Calculated properties

## bare molybdenum(110) versus amorphous SiO2, OH coverage 4.1 nm⁻², initial uptake of MoOCl4 with no inhibitor, precursor gas at 10 Pa
transition-state theory on optB88-vdW//r²SCAN+rVV10 (no better than guessing on published processes) results
remark: r2SCAN+rVV10 missed its lab check on sticking probabilities; first steps on ideal surfaces, not a film's selectivity; one patch of a glass that a learned potential made; the slab has a lower form; this approach missed its lab check on selectivity; uptake on Mo(110) may be too high
log10 of the uptake selectivity for Mo(110) over SiO2 (ratio of rates) at 250 °C: 1.1
log10 of the uptake selectivity for Mo(110) over SiO2 (ratio of rates) at 400 °C: 1.9
log10 of the uptake selectivity for Mo(110) over SiO2 (ratio of rates) at 550 °C: 2.4